Computed values

When Lu2ZrInO (P4/mmm) (on the lattice of Y2ZrInO) is calculated with DFT (r2SCAN), the out-of-plane (c-axis) ρλ product is 18.85 10⁻¹⁶ Ω m². We ran DFT-PBEsol on ordered In<sub>0.2</sub>Ga<sub>0.8</sub>As (#44) and found that its compression modulus is 66 GPa. We ran r2SCAN+SOC on ScPtPdIn (#216) ((111) in-plane biaxial strain of -1.2%) and found that its V/N is 17.2 Å^3/atom. When GdAgO (#129) is calculated with MACE-MPA-0 (machine-learned potential), the elastic stiffness constant C<sub>44</sub> is 20.92 GPa, the ν<sub>VRH</sub> is 0.297, the polycrystalline longitudinal elastic wave velocity v<sub>l</sub> is 3.704 km s⁻¹, the transverse elastic wave velocity in the polycrystal is 1.990 km s⁻¹ and the elastic Debye temperature θ<sub>D</sub> is 246.3 K.